At the HSE06 level, a Mg substitutional on Hf complexed with a Ta substitutional on Hf (Mg_Hf–Ta_Hf) in ferroelectric orthorhombic hafnium(IV) oxide (charge -2, spin 1/2, about C1 symmetry, nucleus: Ta with 7 O at 1.94 to 2.40 Å, part of the defect and with the most spin) (remark: transition-metal guests' couplings missed their lab check; much of the isotropic part may be the PAW potential's error; the PAW potential made test molecules' isotropic parts too large; the electron may be partly the host's own; the orbital term is left out, and may be large; the isotropic part lacks core polarization; in a test radical the isotropic part was over 25% off the all-electron value) shows a ¹⁸¹Ta principal hyperfine constant of smallest magnitude of -350 MHz, a ¹⁸¹Ta hyperfine matrix eigenvalue with the middle absolute value of -375 MHz and a principal ¹⁸¹Ta hyperfine coupling constant (largest in magnitude) of -579 MHz.